compound, space group, case, functional, remark, energy of substitution [eV]
MnFeTi2O6, "R3, No. 146", "Cu atom occupying a Mn lattice site, substituted fraction x = 1/4", r2SCAN, doubtful: it includes the strain energy of another functional's geometry, 2.10